Simulation summary

Within r2SCAN+rVV10, ZrScRu2Co4C2 (I4/mmm, No. 139) is found to have a ΔHf of -0.24 eV per atom.
CsNaLiSb (R3m) was studied in B3PW91, where its calculated band-gap energy equals 1.15 eV.